DFT results

Within B2GP-PLYP-D3(BJ)//ωB97X-D3(BJ), gaseous TiMe2 (name: dimethyltitanium) (remark: not checked against measurements) is found to have a VIE of 6.86 eV, a first adiabatic ionization energy of 6.70 eV, a vertical electron affinity (VEA) of 0.35 eV, an AEA of 0.41 eV and an anion vertical electron detachment energy (VEDE) of 0.40 eV.